We ran PBEsol+D3(BJ) on Va_{Sb}^× (site 1 of 6) in Ga7PSb6 [P1] (relative to the pure elements, supercell of 28 atoms) (remark: doubtful: it includes the strain energy of another functional's geometry) and found that its formation energy is 2.97 eV.